Computed values

Compound & Space group & Case & Functional & Remark & Surface energy γ [J m-2] \\
\hline
NiPd$_{2}$Sc$_{3}$ (10$\bar{1}$0) surface & P$\bar{3}$m1 & 7.9 Å film & PBEsol & - & 1.6 \\
Ag$_{4}$SiSe$_{4}$ (010) surface & Cm & 13.2 Å film & HISS & doubtful: it includes the strain energy of another functional's geometry & 0.2 \\